Calculated properties

rhombohedral BaPdH$_{6}$ (space group R-3m), in the unit cell of SrPdH$_{6}$ by DFT (PBEsol) → theoretical min. direct gap 1.546 eV